Formula	System	Functional	Remark	Result
N at the Σ7 (321)[-111] symmetric tilt grain boundary in fcc Rh	one solute atom per 0.81 nm²	RPBE	only its sign in r2SCAN was checked against measurements	Δ(2γ_int) per solute atom in the Rice-Wang model, solute at its most stable site on either fracture surface (negative = embrittling) -1.48 eV
Co at the Σ3 (111)[1-10] symmetric tilt grain boundary in bcc W	one solute atom per 0.70 nm²	DFT-r2SCAN	only its sign was checked against measurements	Δ(2γ_int) per solute atom in the Rice-Wang model, solute at its most stable site on either fracture surface (negative = embrittling) 0.23 eV; segregation-induced change in ideal work of fracture per unit area, solute at its most stable site on either fracture surface 0.05 J m-2